Simulation summary

RbNaMgO₂ (C2/c, #15), (001) surface, 9.3 Å film by r²SCAN -> theoretical minimum vertical band gap 2.170 eV
Hf₄ZnN₃ (P6₃/mmc, #194) by r²SCAN -> average DOS within approximately ±0.4 eV of the Fermi level 0.318 states/eV per atom
Zr₃Se₂ (I4/mmm, #139) by r²SCAN -> average volume per atom 22.4 Å³ per atom
CaMg₂P₂O₈ (P3̄, #147), (101̄1) surface, 11.5 Å film by HSE06 -> theoretical energy gap 6.13 eV